DFT results

1. Rb2FeRuO6 (R3m): DFT-HSE06 (remark: doubtful: the cell and its end members may not have kept one structure) mixing energy relative to RbRuO₃ and RbFeO₃ in the R-3m structure -179.5 meV atom⁻¹